DFT results

formula & system & method & remark & ΔE$_{B}$(Ti 2p3/2) relative to the substrate line [eV] \\
\hline
TiN(100) (clean surface) & surface Ti atom (bonded to 5 N, and to N of the adsorbate; 0.1 Å below the adsorbate-free surface's top heavy atom; one of 2 alike) beside intact adsorbed SiMe2(NMe2)2, coverage 0.86 per nm² & RPBE ΔSCF on r²SCAN+rVV10 geometries & its lab check passed, but had no case like this; the hole is probably overscreened in this small cell & 0.12 \\